Simulation summary

An O atom (bonded to 2 In and 1 Ga; 2.70 Å from the defect) at interstitial H (charge +1; as a hydroxyl; nearest metals In at 2.6 Å, Ga at 2.7 Å, Zn at 2.7 Å, Zn at 2.8 Å and Ga at 3.0 Å) in InGaZnO4 in the amorphous phase was studied in HSE06 on r²SCAN geometries (remark: such values missed their lab check; a learned potential made the glass), where its ¹⁷O quadrupolar coupling constant C_Q equals 5.14 MHz.